Simulation summary

CuGaAl₂As₂S₂ in P4̄m2
functional: r²SCAN
theoretical density: 4.07 g cm⁻³
signed distance to the hull of all other phases (positive above): 39 meV per atom
cohesion energy: 3.91 eV/atom

Zn₄Se₃S in R3m
functional: r²SCAN
K0: 68 GPa

Mn₅RhIr₄Pd in I4mm
functional: r²SCAN
cell volume per atom: 13.7 Å³/atom

CrPt2 in I4/mmm
functional: r²SCAN
K0: 222 GPa

Sr5Cr2O7 in Immm
functional: r²SCAN
K0: 105 GPa

magnesium silicon diphosphide in P4̄m2
functional: r²SCAN
computed energy band gap: 1.00 eV
experiment: MgSiP2 (chalcopyrite, I-42d): band gap = 2.03 eV

Rb₂MgZn₂Si₂H₁₀ in P1̄
functional: a fit to the RPA's screening (on r2SCAN's bands)
inverse range of the dielectric screening: 1.14 Å⁻¹

KGaSe₂ in I4̄m2
functional: r2SCAN+rVV10
formation enthalpy: -1.07 eV/atom

NiPtAl₂ in P4/mmm
functional: r²SCAN
formation enthalpy: -0.83 eV/atom

Mg₂SnSiP₄ in Pc, (010) surface
functional: r2SCAN+rVV10
surface energy per unit area: 0.87 J/m2

HfZr₃Si₅Se in Cmcm
functional: r²SCAN
theoretical density: 6.36 g cm⁻³
cohesion energy: 5.85 eV/atom
N(EF): 0.279 per eV per atom

KFe₁₀Ge₄As in P4/m
functional: r2SCAN, with faces that a learned potential relaxed and DFT didn't
E_f (5 nm NP, from slabs relaxed by MLIP, not DFT): 0.195 eV/atom

Mg₂ZrTe₄ in P2/m
functional: r2SCAN+rVV10
theoretical density: 5.38 g cm⁻³
signed distance to the hull of all other phases (positive above): 66 meV per atom
cohesion energy: 3.78 eV/atom

Li₄RhH₄ in I4/m
functional: GGA-PBEsol
magnetic moment: 0.00 Bohr magnetons per atom

K3RhHfSb3F24 in Pmm2, (203) surface
functional: r²SCAN
remark: perhaps lowered by a distortion
surface energy per unit area: 0.19 J/m2

Zr₃Ru₂OsB₃ in P2/m, (101) surface
functional: r²SCAN
surface energy per unit area: 3.00 J/m2